formula & system & method & remark & intensity-weighted average harmonic wavenumber [cm-1] \\
\hline
otherwise hydrogen-terminated Si(110) surface & band of the antisymmetric C-H stretch of CH3 bonded to Ge (2 modes per cell) at the reacting site before the step CH3* + H* → CH4(g) (at two bonded surface atoms (Ge-CH3 and Ge-H)), A$_{cell}$ = 1.3 nm² & DFT-PBEsol & - & 3066 \\
hydroxylated α-Al$_{2}$O$_{3}$(0001) (15.3 bridging OH/nm²) & band of the twist of CH2 bonded to two C (mixed with the wag of CH2 bonded to two C; C-C stretch of CH2 bonded to two C; the higher in wavenumber of 2 such; 2 modes per cell) at the reacting site after the step Ru(chd)(CO)3 → Ru(chd)(CO)2* + CO (chd = 1,3-cyclohexadiene), A$_{cell}$ = 1.4 nm² & rev-vdW-DF2 & such values missed their lab check in r2SCAN+rVV10; the product may have lower forms & 1234 \\